DFT results

With TASK, we obtain for SnSiSe4 (I-4) a computed Eg^dir of 2.495 eV.
Calculations on ReB2-type RuB2 (P63/mmc) with r2SCAN yield a cell parameter a of 2.911 angstrom, a c-axis lattice parameter of 7.247 angstrom, a D_calc of 7.661 g/cm3 and a nearest-neighbor distance averaged over all atoms of 1.962 angstrom. When RuB2 (Pmmn) is measured, the density is 7.567 g/cm³ (X-ray).
Calculations on Zn3Si (Pmmm) with PBEsol yield a softest optical mode frequency at q = 0 (negative if unstable) of 77.10 cm⁻¹.
With LAK, we obtain for VW2 (P-3m1) a DOS within ~0.2 eV of EF of 0.625 states/eV per atom and an average Fermi velocity of 4.929 10⁵ m/s.
With PBEsol, we obtain for Hf₂W₃ (R-3m, no. 166) (on the lattice of Ti2W3) a DOS within ~0.2 eV of EF of 0.797 states/eV per atom.
With HSE06, we obtain for SrN6 (Fddd) a computed Eg^dir of 5.003 eV.
With rVV10, we obtain for NbTiMoS6 (P3m1) a c33 of 51.41 GPa, a c44 of 9.61 GPa and a Voigt-Reuss-Hill Poisson ratio ν_VRH of 0.279.
Calculations on NbGa (Cmcm) (-0.5% biaxial strain in the (010) plane) with PBEsol+DMFT yield a largest local d moment surviving at long times in the paramagnet of 0.049 Bohr magnetons, a largest equal-time local magnetic moment of any d shell of 1.733 Bohr magnetons and a mass enhancement factor of 1.110.